Computed values

crystal  space group  functional  result
NiIr$_{2}$Zn$_{4}$  No. 139  r2SCAN  real part of the dielectric function at 633 nm -6.9; ε″(633 nm) 19
Ca2NpMoO6  P21/c  r2SCAN+U  Np 6d electron count per atom (filled states) 1.7; occupied Np 6d band center relative to the valence band maximum -4.70 eV; Np 5f electron count per atom (filled states) 3.7; occupied Np 5f band center relative to the valence band maximum -2.03 eV; Mo 4d electron count per atom (filled states) 4.0; occupied Mo 4d band center relative to the valence band maximum -3.04 eV